| crystal | space group | case | method | elastic constant C44 [GPa] | Poisson's ratio (Hill average) | longitudinal speed of sound in a polycrystal [km/s] | transverse speed of sound in a polycrystal [km/s] | elastic Debye temperature [K] |
|---|---|---|---|---|---|---|---|---|
| AuGaS2 | P42/m | on the lattice of AuAlS2 | PET-OMat-S (machine-learned potential) | 5.72 | 0.241 | 1.951 | 1.140 | 122.0 |